PET-MAD-S 1.6+D3(BJ) (machine-learned potential) run on Hg7S4Se3 (R3m) finished: shear modulus (Hill average) = 12.16 GPa, Young's modulus (Hill average) = 33.87 GPa, elastic constant C11 = 69.53 GPa, elastic constant C12 = 46.94 GPa, elastic constant C13 = 39.53 GPa, elastic constant C33 = 81.44 GPa
PET-MAD-S 1.6 (machine-learned potential) run on SnGe3 (P63mc) finished: formation energy = 0.06 eV/atom
PET-OMAD-S (machine-learned potential) run on copper aluminum telluride (P3m1, no. 156), -3% biaxial strain parallel to (0001) (remark: without LO-TO splitting) finished: highest zone-center phonon frequency = 381 cm-1
DFT (PBEsol) run on pyrite-type silicon diarsenide finished: density of states within about 0.4 eV of the Fermi level = 0.189 states/eV per atom